First-principles data

According to r2SCAN+rVV10, Dy₃CeK₃Se₈ [#166] has a volume of 30.3 Å³/atom.

According to r2SCAN, SnInZn [#2] has a states at the Fermi level of 0.36 per eV per atom.